First-principles data

formula & case & theory & remark & result \\
\hline
RuCl4 on B/Ru(0001) at an B precoverage of 23.6 atoms/nm² & supercell area of 1.02 nm² & r2SCAN+rVV10//rev-vdW-DF2 & the same calculation in rev-vdW-DF2 missed its lab check on clean surfaces; the surface itself rearranges; a bond is so stretched that an adsorbate may be little more than its pieces; an adsorbed state may be short-lived; the layer has a lower arrangement that the search missed; the search may have missed a lower arrangement of the layer; may be bound too weakly, as this method favours another spin & chemisorption or physisorption energy (negative if bound) -4.77 eV \\
GaMe3 adsorbed on bare monoclinic ZrO2(001) & molecularly adsorbed at 0.93 per nm² & rev-vdW-DF2//r2SCAN+rVV10 & not checked against measurements; the surface is metastable, as it has a lower form & E_slab+ads − E_slab − E_ads,free -1.21 eV \\
MoCl4 on Si-terminated tetragonal MoSi2(112) in the presence of preadsorbed hydrogen (7.3 × 10¹⁴ atoms/cm²) & supercell area of 1.24 nm² & RPBE//rev-vdW-DF2 & the same calculation in rev-vdW-DF2 missed its lab check on clean surfaces & chemisorption or physisorption energy (negative if bound) -0.37 eV \\
NO adsorbed on Mo(110) precovered with 10.7 CO per nm² & 1.12 nm² cell & RPBE//rev-vdW-DF2 & the same calculation in rev-vdW-DF2 missed its lab check on clean surfaces & chemisorption or physisorption energy (negative if bound) -1.13 eV; weakening of adsorption relative to the clean surface (positive if weaker) 1.84 eV \\
MeCp-precovered Ir(111) (1.9 ligands/nm²) with adsorbed CH3OH & supercell area of 1.61 nm² & r2SCAN+rVV10//rev-vdW-DF2 & the same calculation in rev-vdW-DF2 missed its lab check on clean surfaces & chemisorption or physisorption energy (negative if bound) -0.61 eV \\
Zr(NEtMe)4 adsorbed on GaN(0001), with NH2 on three in four of the top Ga atoms and NH3 on the rest & molecularly adsorbed at 0.95 per nm² & HSE06-D3//r2SCAN+rVV10 & not checked against measurements; the slab has an unscreened polarization field & E_slab+ads − E_slab − E_ads,free -1.00 eV \\
CH2CCHCCH adsorbate on NiAl(100), Al-terminated & - & rev-vdW-DF2 & this method missed its lab check & chemisorption or physisorption energy (negative if bound) -4.55 eV; E_form using CH4 gas and H2 gas as references 4.82 eV \\
NF3/Si(100)-(2×1)-F (one F bonded to each dimer atom) & molecularly adsorbed at 0.85 per nm² & rev-vdW-DF2//r2SCAN+rVV10 & not checked against measurements; at best metastable, as a reacted form is lower in r2SCAN+rVV10 & E_slab+ads − E_slab − E_ads,free -0.16 eV \\
Si3H8/Si-terminated Mo3Si(110) with an F precoverage of 14.8 nm⁻² & supercell area of 1.35 nm² & RPBE//rev-vdW-DF2 & the same calculation in rev-vdW-DF2 missed its lab check on clean surfaces; the surface itself rearranges; the layer rearranges into a lower form than its reference; it may split as it lands; may include a further rebuilding of the surface & chemisorption or physisorption energy (negative if bound) 0.28 eV \\
Rh(CH2CHCH2)(CO)2 on H/Rh(211) at an H precoverage of 11.2 atoms/nm² & supercell area of 1.07 nm² & r2SCAN+rVV10//rev-vdW-DF2 & the same calculation in rev-vdW-DF2 missed its lab check on clean surfaces; the slab's lower magnetic state isn't used & chemisorption or physisorption energy (negative if bound) -3.95 eV \\
RuO4 adsorbed on amine-functionalized monoclinic HfO2(001) with bridging NH2 and bridging OH at 3.8 and 3.8 per nm², respectively & molecularly adsorbed at 0.95 per nm² & rev-vdW-DF2//r2SCAN+rVV10 & not checked against measurements; the surface is metastable, as it has a lower form & E_slab+ads − E_slab − E_ads,free -0.59 eV \\
SiCl4 adsorbate on CoSi2(111) (Si termination) precovered with diisopropyl-diazabutadiene at 0.7 nm⁻² & 1.49 nm² cell, iPr-dad: 1,4-diisopropyl-1,4-diazabutadiene & optB88-vdW//rev-vdW-DF2 & the same calculation in rev-vdW-DF2 missed its lab check on clean surfaces & chemisorption or physisorption energy (negative if bound) -0.68 eV \\